Simulation summary

According to LAK on r²SCAN geometries, a Zn atom (bonded to 4 O; 2.26 Å from the defect) at interstitial H (charge +1; as a hydroxyl; nearest metals Zn at 2.3 Å, Ga at 2.4 Å, Zn at 2.4 Å, In at 2.6 Å and Zn at 2.7 Å) in a-InGaZnO₄ obtained at a quenching rate of 3 K ps⁻¹ (remark: such values missed their lab check; a learned potential made the glass) has a quadrupole coupling C_Q of ⁶⁷Zn of 13.9 MHz.